First-principles data

HSEsol predicts that HfPo (space group P63/mmc) (remark: doubtful) has a mean Fermi velocity of 4.442 10⁵ m/s.
MGGAC predicts that BiSnInMg (space group P4mm) (remark: doubtful) has a mean Fermi velocity of 9.054 10⁵ m/s.